PBE gives LuVCd in Fmm2, No. 42 (remark: doubtful: it includes the strain energy of another functional's geometry) a ΔHf of 0.13 eV/atom.
PBEsol predicts that LaYAl2O6 in I-42m has a ΔHf of -3.37 eV/atom.
PBE+D3(BJ) gives ReSSe in R3m a ΔHf of -0.27 eV/atom.
LDA gives K₃TaNb₂O₉ in Cmmm, No. 65 (remark: doubtful: it includes the strain energy of another functional's geometry) a ΔHf of -3.03 eV/atom.
PBE predicts that CuBi₂ScSe₅ in P3m1, No. 156 (remark: doubtful: it includes the strain energy of another functional's geometry) has a ΔHf of -0.64 eV/atom.
vdW-DF-C09 gives Sb₂RuFeO₆ in R3, No. 146 (remark: doubtful: it includes the strain energy of another functional's geometry) a ΔHf of -1.30 eV/atom.
PET-MAD-S 1.6 (machine-learned potential) gives SiC in P6̄m2, No. 187 (remark: doubtful: it includes the strain energy of another functional's geometry) a ΔHf of 0.18 eV/atom. When SiC (β, cubic, F-43m) is measured, the formation enthalpy is -65.3 kJ/mol, or -0.338 eV/atom (298 K).
PBE predicts that SrSnTi₂S₆ in P4/mmm, No. 123 has a ΔHf of -1.08 eV/atom.
PBEsol gives normal spinel MgAl₂O₄ a ΔHf of -3.10 eV/atom. When MgAl2O4 (Fd-3m) is measured, the formation enthalpy is -2299.1 kJ/mol (298.15 K, oxide melt solution calorimetry).
SCAN gives PbTaNb₂O₆ in Amm2, No. 38 (remark: doubtful: it includes the strain energy of another functional's geometry) a ΔHf of -2.10 eV/atom.
PBE predicts that CdZnO₂ in P3m1, No. 156 has a ΔHf of -1.16 eV/atom.
LDA predicts that Cd₂SSe in P3m1, No. 156 has a ΔHf of -0.60 eV/atom.
TPSS gives NbTiAl10 in R-3 (remark: doubtful: it includes the strain energy of another functional's geometry) a ΔHf of -0.23 eV/atom.
MACE-MPA-0 (machine-learned potential) gives Nb₄TiN₅ in I4/mmm, No. 139 a ΔHf of -1.13 eV/atom.
PBEsol gives MnPd₂As in Fm3̄m, No. 225 a ΔHf of -0.20 eV/atom.
r²SCAN+rVV10 gives SnPbO₂ in Cm, No. 8 (remark: doubtful: it includes the strain energy of another functional's geometry) a ΔHf of -1.24 eV/atom.
PBEsol predicts that CoCu in P63/mmc has a ΔHf of 0.16 eV/atom.
PBE predicts that HfZrSi₂ in Pmm2, No. 25 (remark: doubtful: it includes the strain energy of another functional's geometry) has a ΔHf of -0.55 eV/atom.
rSCAN gives Ge₂SiN₄ in Fd3̄m, No. 227 a ΔHf of -0.34 eV/atom.
PET-OMAD-S (machine-learned potential) gives W₂GeSi₃ in Cmmm, No. 65 a ΔHf of -0.32 eV/atom.
SevenNet-l3i5 (machine-learned potential) predicts that ScBiO3 in R3c has a ΔHf of -2.37 eV/atom.
LDA gives VW₂MoS₈ in P3m1, No. 156 (remark: doubtful: it includes the strain energy of another functional's geometry) a ΔHf of -1.04 eV/atom.
SevenNet-0 (machine-learned potential) predicts that ZrTi₃O₈ in Pmmm, No. 47 has a ΔHf of -3.09 eV/atom.
LDA predicts that Zn₈S₇Se in P3m1, No. 156 has a ΔHf of -0.88 eV/atom.